First-principles data

| crystal | case | functional | EA [eV] | observed |
|---|---|---|---|---|
| (0001)-oriented corundum-type Ga2O3 surface | 6.7 Å film | optB86b-vdW | 4.3 | Ga2O3 (C2/m): electron affinity = 4 eV |
| InP | (110) surface slab, about 8 Å thick, with As for the outermost P | PBE0@PBE | 3.2 | - |
| CdSe | (10-10) film, about 8 Å thick | SCAN | 4.3 | - |
| (1 1 1)-oriented antifluorite Li2O surface | 5.3 Å film | HSE06@PBE | 1.0 | - |